Mg3SnSe4 (I-42m), Pb substituting for Sn, 1 in 5 by rSCAN (remark: doubtful: it includes the strain energy of another functional's geometry) => substitution energy E_sub -0.65 eV
CrHfCN (Cm, no. 8), Cr-site Fe (Fe(Cr)), 1-in-8 replacement by r2SCAN+rVV10 (remark: doubtful: it includes the strain energy of another functional's geometry) => substitution energy E_sub 2.32 eV
HfTiN2 (R-3m), O substituting for N, 1 in 14 by OFR2 => substitution energy E_sub -1.16 eV
BaAuO2 (P6_3/mmc, no. 194), O-site N (N(O)), 1-in-16 replacement by r2SCAN+D3(BJ) => substitution energy E_sub 3.83 eV
cubic SrTiO3 (Pm-3m, no. 221), Ti-site Ir (Ir(Ti)), 1-in-8 replacement by r2SCAN meta-GGA (remark: doubtful) => substitution energy E_sub 8.13 eV
KNa4CuO2Se (P4/mmm, no. 123), Se-site Sb (Sb(Se)), 1-in-4 replacement by DFT-LDA (remark: doubtful: it includes the strain energy of another functional's geometry) => substitution energy E_sub 2.94 eV
Pt2AgB (P2_1/m, no. 11), Ag-site Zn (Zn(Ag)), 1-in-8 replacement by HSE06 hybrid DFT => substitution energy E_sub -0.69 eV
InPS2Se2 (P1), Sn substituting for In, 1 in 6 by PET-OMAD-S (machine-learned potential) => substitution energy E_sub 0.74 eV
Sc4Ir7Ge6 (Im-3m, no. 229), Sc-site Ti (Ti(Sc)), 1-in-8 replacement by r2SCAN meta-GGA => substitution energy E_sub 1.22 eV
Ga2Al2AsSb3 (Pm, no. 6), Ga-site Ge (Ge(Ga)) (site 4 of 4), 1-in-8 replacement by r2SCAN meta-GGA (remark: doubtful) => substitution energy E_sub 1.21 eV
Fe6Si (R-3m, no. 166), Fe-site Cr (Cr(Fe)) (next to 8 Fe), 1-in-24 replacement by r2SCAN+rVV10 (remark: doubtful: it includes the strain energy of another functional's geometry) => substitution energy E_sub 0.72 eV
Cs2Sr2AsBi (P4mm, no. 99), Bi-site Ge (Ge(Bi)), 1-in-4 replacement by r2SCAN+D3(BJ) => substitution energy E_sub 2.12 eV
LaRh4Sn6 (I-42m, no. 121), Sn-site In (In(Sn)) (site 1 of 2), 1-in-18 replacement by DFT (PBEsol) => substitution energy E_sub -0.10 eV
Ta4WSe10, Ta-site Bi (Bi(Ta)) (site 4 of 4) in a sheet, 1-in-8 replacement by vdW-DF2 (remark: doubtful: it includes the strain energy of another functional's geometry) => substitution energy E_sub 2.51 eV
A-site-ordered perovskite EuCu3Mn4O12, Mn-site Cr (Cr(Mn)), 1-in-8 replacement by r2SCAN meta-GGA (remark: not the ground state; doubtful: it includes the strain energy of another functional's geometry) => substitution energy E_sub -0.46 eV
Cd5ZnS2Se4 (Cm, no. 8), Se-site Sb (Sb(Se)) (site 3 of 4), 1-in-12 replacement by r2SCAN meta-GGA => substitution energy E_sub 2.62 eV